Simulation summary

| formula | space group | method | result |
|---|---|---|---|
| Au<sub>2</sub>Ge<sub>4</sub>Pd<sub>2</sub>Sr<sub>3</sub> | #71 | DFT-r2SCAN | principal EFG component V<sub>zz</sub> at the Au site 35.9 ×10²¹ V/m²; asymmetry parameter of the electric field gradient at Au 0.29 |
| AuCa<sub>2</sub>Zn<sub>5</sub> | #63 | DFT-r2SCAN | principal EFG component V<sub>zz</sub> at the Au site 29.3 ×10²¹ V/m²; asymmetry parameter of the electric field gradient at Au 0.58; unsigned quadrupole coupling constant (QCC) of Au 387 MHz; highest NQR transition frequency for Au 204 MHz |
| Al<sub>2</sub>Co<sub>2</sub>Mn<sub>2</sub>NiPt | #115 | DFT-r2SCAN | principal EFG component V<sub>zz</sub> at the Pt site 0.80 ×10²¹ V/m²; asymmetry parameter of the electric field gradient at Pt 0.00 |
| Ca<sub>2</sub>Pt<sub>2</sub>Zn<sub>15</sub> | #166 | DFT-r2SCAN | principal EFG component V<sub>zz</sub> at the Pt site 3.29 ×10²¹ V/m²; asymmetry parameter of the electric field gradient at Pt 0.00 |
| Au<sub>2</sub>Ba<sub>2</sub>Sr<sub>3</sub> | #12 | DFT-r2SCAN | principal EFG component V<sub>zz</sub> at the Ba site -5.96 ×10²¹ V/m²; asymmetry parameter of the electric field gradient at Ba 0.89; unsigned quadrupole coupling constant (QCC) of Ba 34.0 MHz; highest NQR transition frequency for Ba 19.1 MHz; principal EFG component V<sub>zz</sub> at the Au site 9.42 ×10²¹ V/m²; asymmetry parameter of the electric field gradient at Au 0.62 |
| Mn3Pd3Pt2 | Cmmm | DFT-r2SCAN | principal EFG component V<sub>zz</sub> at the Pt site 9.72 ×10²¹ V/m²; asymmetry parameter of the electric field gradient at Pt 0.69 |
| AsCsHgS<sub>3</sub> | #14 | r2SCAN+rVV10 | principal EFG component V<sub>zz</sub> at the Hg site 26.2 ×10²¹ V/m²; asymmetry parameter of the electric field gradient at Hg 0.75 |
| Hf<sub>2</sub>Ir<sub>3</sub>Mg<sub>2</sub> | #166 | DFT-r2SCAN | principal EFG component V<sub>zz</sub> at the Hf site 21.2 ×10²¹ V/m² |
| LiTl3Np2S6 | C2/m | r2SCAN+rVV10 | principal EFG component V<sub>zz</sub> at the Li site -0.029 ×10²¹ V/m²; asymmetry parameter of the electric field gradient at Li 0.68; unsigned quadrupole coupling constant (QCC) of Li 0.028 MHz; highest NQR transition frequency for Li 0.015 MHz |
| Ga<sub>3</sub>IrSc | #221 | DFT-r2SCAN | principal EFG component V<sub>zz</sub> at the Ir site 6.05 ×10²¹ V/m²; asymmetry parameter of the electric field gradient at Ir 0.00 |
| BaBi<sub>2</sub>Pt | #63 | r2SCAN+rVV10 | principal EFG component V<sub>zz</sub> at the Pt site -2.82 ×10²¹ V/m²; asymmetry parameter of the electric field gradient at Pt 0.58 |
| BaH<sub>5</sub>Ir | #33 | DFT-r2SCAN | principal EFG component V<sub>zz</sub> at the Ir site -28.4 ×10²¹ V/m²; asymmetry parameter of the electric field gradient at Ir 0.23 |
| Pd2AuGa4 | C2/m | DFT-r2SCAN | principal EFG component V<sub>zz</sub> at the Au site -31.4 ×10²¹ V/m²; asymmetry parameter of the electric field gradient at Au 0.54 |
| CuPdS<sub>4</sub> | #2 | r2SCAN+rVV10 | principal EFG component V<sub>zz</sub> at the Cu site -0.55 ×10²¹ V/m²; asymmetry parameter of the electric field gradient at Cu 0.62; unsigned quadrupole coupling constant (QCC) of Cu 2.93 MHz; highest NQR transition frequency for Cu 1.56 MHz |
| Cl<sub>4</sub>HgPb | #15 | r2SCAN+rVV10 | principal EFG component V<sub>zz</sub> at the Hg site -20.9 ×10²¹ V/m²; asymmetry parameter of the electric field gradient at Hg 0.10; unsigned quadrupole coupling constant (QCC) of Hg 196 MHz; highest NQR transition frequency for Hg 98.0 MHz |
| Ga<sub>2</sub>PtRu | #123 | DFT-r2SCAN | principal EFG component V<sub>zz</sub> at the Pt site -15.3 ×10²¹ V/m²; asymmetry parameter of the electric field gradient at Pt 0.00 |